Calculated properties

Crystal; Symmetry; Case; Method; Result
distrontium copper trioxide (Sr2CuO3); #71; lattice parameters set to Ca2CuO3 values; DFT (PBEsol); "mean NN distance 2.039 angstrom; Sr-site bond length averaged over the 7 nearest neighbours 2.447 angstrom"
gallium monophosphide (GaP); -; -3% biaxial (001) strain at constant perpendicular cell length; DFT (PBE); "mean NN distance 2.336 angstrom; shortest P nearest-neighbour distance 2.336 angstrom; maximum first-shell P–neighbour separation r_max 2.336 angstrom"
SnSi4Ge5; #8; uniaxially strained by +1.5% along [010], zero transverse strain; DFT (PBEsol); "mean NN distance 2.421 angstrom; shortest Sn nearest-neighbour distance 2.593 angstrom; maximum first-shell Sn–neighbour separation r_max 2.630 angstrom"
Pd2Au3Cd2Si3; #10; lattice parameters set to Pd2Au3In2Si3 values; DFT (PBEsol); "mean NN distance 2.580 angstrom; Cd-site bond length averaged over the 10 nearest neighbours 2.951 angstrom"